A neutral Co monovacancy (V_Co) in Nb3Co in Pm-3n (niobium-rich, 32 atoms/cell) was studied in HSE06 hybrid DFT (remark: doubtful: it includes the strain energy of another functional's geometry), where its E_form equals 3.64 eV.
A neutral S monovacancy (V_S) (site 3 of 3) in Zn8S3Te5 in Pm (32-atom supercell) was studied in r2SCAN meta-GGA, where its average outward displacement of the defect's nearest neighbors equals -0.097 angstrom and its maximum host-atom displacement Δr_max equals 0.896 angstrom.
The (100) facet of K2NaCdF6 in I4/m (12.0-Å-thick slab) was studied in r2SCAN meta-GGA, where its surface energy γ equals 0.44 J/m^2.
Within DD-RSH-CAM, V substituting for S in RbTlS2O8 in R32 (1 in 8) (remark: doubtful: the run may have ended in a false, metastable or unconverged electronic or spin state) is found to have a calculated largest energy gap near the Fermi level of 4.397 eV, a calculated E_LUMO − E_HOMO of 0.000 eV and a largest atomic spin magnetic moment of 0.647 μB.
Ti3NbAl8 in Cm was studied in MACE-MPA-0 (machine-learned potential), where its atomic volume equals 15.8 Å³ per atom.
Zr substituting for Y (next to 12 Si) in Y2PtSi3 in P6/mmm (1 in 8) was studied in DFT-LDA (remark: doubtful: it includes the strain energy of another functional's geometry), where its substitution energy E_sub equals 0.80 eV.
Within r2SCAN+SOC, the (100) facet of Ti2TaW2Mo4 in C2/m (6.4-Å-thick slab) is found to have a work function of 4.23 eV.
Within DFT (PBEsol), Co3IrAlGa3 in Pmmm is found to have a ΔEf of -0.40 eV per atom.